At the r2SCAN+rVV10 level, the (0001) face of KCu3S2 (space group P-3m1, No. 164) (remark: may be polar) shows a specific surface energy of 0.8 J/m2.
According to r2SCAN, the (001) face of Ca5(BO3)3F (space group Cm, No. 8) has a specific surface energy of 1.0 J/m2.